Simulation summary

H_i in a-InGaZnO₄ (quench rate 3 K/ps)
functional: DFT-r2SCAN
remark: a learned potential made the glass; not checked against measurements; in r2SCAN it would probably ionise first at some sites
site-to-site standard deviation of the lowest H hopping barrier, metal-to-metal hops, q = -1: 0.36 eV

O vacancy holding one H in amorphous In-Zn oxide (In:Zn = 5:1)
functional: DFT-HSE06
remark: a learned potential made the glass; not checked against measurements; only 10 of 21 sites gave a value; in r2SCAN it would probably ionise first at most sites
site-to-site standard deviation of the lowest H hopping barrier, metal-to-metal hops, q = +1: 0.60 eV

hydrogen interstitial defect in amorphous In-Ga-Zn oxide of metal composition In:Ga:Zn = 2:1:1
functional: HSE06 (relaxed in HSE06)
remark: a learned potential made the glass; not checked against measurements; in r2SCAN it would probably ionise first at some sites
site-to-site standard deviation of the lowest H hopping barrier, metal-to-metal hops, q = -1: 0.29 eV

O-vacancy defect in a-In-Ga-Zn-O of metal composition In:Ga:Zn = 5:1:6 (atomic)
functional: DFT-r2SCAN
remark: a learned potential made the glass; not checked against measurements
inter-site standard deviation of the lowest single-step vacancy migration energy, charge +2: 0.22 eV